First-principles data

Crystal & Symmetry & System & Functional & Remark & Surface formation energy [J m-2] & measured \\
\hline
Al1 Co1 Ga1 Ru1 & P4mm, No. 99 & (110) slab, thickness t = 6.3 Å & DFT (PBE) & - & 1.88 & - \\
hexagonal gadolinium oxide & P3̄m1, No. 164 & (0001) slab, thickness t = 11.7 Å & PET-OMat-S (machine-learned potential) & - & 0.70 & - \\
Lu2O3 & P-3m1 & (0001) surface, 16.9 Å film & PBE+D3 & doubtful: it includes the strain energy of another functional's geometry & 0.89 & - \\
germanium monosulfide & R3m, No. 160 & (112̄0) slab, thickness t = 22.6 Å & DFT (PBEsol) & - & 0.35 & - \\
Ag3 Sn1 & Pmmn, No. 59 & (100) slab, thickness t = 9.6 Å & PW91 & - & 0.69 & - \\
aluminum nitride & F4̄3m, No. 216 & (110) slab, thickness t = 14.0 Å & MACE-MPA-0 (machine-learned potential) & - & 2.18 & - \\
B20 cobalt monosilicide & P2₁3, No. 198 & (001) slab, thickness t = 8.9 Å & DFT (PBEsol) & doubtful: it includes the strain energy of another functional's geometry & 2.26 & - \\
ordered Hf₀.₈Zr₀.₂N & Immm, No. 71 & (010) slab, thickness t = 9.0 Å & PET-OMat-S (machine-learned potential) & - & 1.12 & - \\
rock salt magnesium selenide & - & (110) slab, thickness t = 3.9 Å & DFT (PBE) & - & 0.47 & - \\
In2 Mo1 O6 & P4₂/mnm, No. 136 & (001) slab, thickness t = 9.6 Å & DFT (PBE) & - & 1.03 & - \\
α-aluminum & - & (110) slab, thickness t = 8.5 Å & rSCAN & doubtful: it includes the strain energy of another functional's geometry & 1.12 & Al (fcc, Fm-3m): mean surface energy 1.1 J/m² \\
Al2 Ru1 & I4/mmm, No. 139 & (100) slab, thickness t = 9.4 Å & DFT (PBE) & doubtful: it includes the strain energy of another functional's geometry & 2.48 & - \\
VTaO4 & Cmmm & (010) surface, 6.7 Å film & PET-OMat-S (machine-learned potential) & - & 0.47 & - \\
rock salt tin selenide & - & (001) slab, thickness t = 15.1 Å & r2SCAN meta-GGA & doubtful: it includes the strain energy of another functional's geometry & 0.20 & - \\
MgLa2TiO6 & R-3 & (11-20) surface, 5.6 Å film & PET-OMat-S (machine-learned potential) & - & 0.83 & - \\
ordered Hf₀.₅Zr₀.₅C & P4/mmm, No. 123 & (110) slab, thickness t = 11.6 Å & DFT (PBEsol) & - & 1.89 & - \\
Al2InN3 & P-3m1 & (10-10) surface, 13.1 Å film & DFT (PBEsol) & doubtful: it includes the strain energy of another functional's geometry & 2.98 & - \\
ordered Ga₀.₅Al₀.₅P & P3m1, No. 156 & (112̄0) slab, thickness t = 9.7 Å & r2SCAN meta-GGA & doubtful: it includes the strain energy of another functional's geometry & 0.87 & - \\
α-silver gallium oxide & R3̄m, No. 166 & (112̄0) slab, thickness t = 4.5 Å & PET-MAD-S 1.6 (machine-learned potential) & - & 1.17 & - \\
cubic niobium carbide & - & (001) slab, thickness t = 6.7 Å & DFT (PBE) & - & 1.44 & NbC (Fm-3m): mean surface energy 2.35 J/m² \\
magnesium germanium nitride & R3̄m, No. 166 & (101̄0) slab, thickness t = 5.1 Å & PET-OMat-S (machine-learned potential) & - & 1.37 & - \\
Pd1 Ti1 Zn2 & P4/mmm, No. 123 & (110) slab, thickness t = 4.2 Å & DFT (PBE) & doubtful: it includes the strain energy of another functional's geometry & 1.24 & - \\
vacancy-ordered double perovskite cesium tin(IV) iodide & - & (111) slab, thickness t = 6.7 Å & PBEsol+D3(BJ) & doubtful: it includes the strain energy of another functional's geometry & 0.19 & - \\
Th2S3-type titanium(III) oxide & - & (100) slab, thickness t = 3.9 Å & SevenNet-l3i5 (machine-learned potential) & - & 0.79 & - \\